Hf5Co4Zn [#123]
functional: r²SCAN
magnetic moment per atom: 0.00 μ_B/atom

NiFe(PO4)2 [P21/m]
functional: HSE06
size of the largest magnetic moment inside any iron atomic sphere: 4.03 Bohr magnetons
size of the largest magnetic moment inside any nickel atomic sphere: 1.09 Bohr magnetons

Ba6SrIr [#15]
functional: r²SCAN
elastic modulus c46: 0.6 GPa

LaAu4Al8Si [#99]
functional: r²SCAN
volume-specific absorption cross-section σ_abs/V of a small sphere in H₂O (400–700 nm): 15 μm²/μm³
volume-specific absorption cross-section σ_abs/V of a small sphere in H₂O (700–1350 nm): 6.9 μm²/μm³